Simulation summary

| compound | symmetry | theory | result |
|---|---|---|---|
| SnAl₂Fe₃ | P3̄m1, #164 | LDA | bulk elastic modulus 201 GPa |
| Ga₄Si₃GeO₁₄ | R3̄m, #166 | r2SCAN | ΔE_f -2.27 eV/atom |